Computed values

We ran r2SCAN+U on FeO5PaTl [P-1, triclinic] and found that its number of 6s electrons per thallium atom in filled states is 1.4, its barycentre of the filled part of the Tl 6s band referenced to the valence band edge E_v is -3.69 eV, its number of 6p electrons per thallium atom in filled states is 0.6, its barycentre of the filled part of the Tl 6p band referenced to the valence band edge E_v is -3.26 eV, its number of 3d electrons per iron atom in filled states is 5.7 and its barycentre of the filled part of the Fe 3d band referenced to the valence band edge E_v is -5.66 eV.

When Ca2AuIn7 [P-4m2] is calculated with r²SCAN, the CIELAB lightness L* is 84, the redness (a*) is 1, the yellowness (b*) is -3 and the C* (CIELAB color) is 3.

We ran r²SCAN on As3PdPt4Sr2 [P-4m2, tetragonal] and found that its resistivity–mean free path product along the worst axis is 28.2 ×10⁻¹⁶ Ω m².

When SrAu9Al3 [C2/m] is calculated with r²SCAN, the NN Au–Al separation is 2.56 Å and the NN Sr–Au separation is 3.20 Å.